Calculated properties

BaAg$_{2}$GeS$_{4}$ (I222), neutral Ge vacancy, 32-atom cell by DFT-HSE06 => calculated widest gap in the density of states around E$_{F}$ 1.505 eV, calculated occupied-unoccupied gap 0.000 eV; vs experiment: undoped BaAg2GeS4 (tetragonal, I-42m): band gap 2.02 eV